DFT results

IrCuZnSn (space group I-4m2)
functional: r2SCAN meta-GGA
heat of formation: -0.08 eV/atom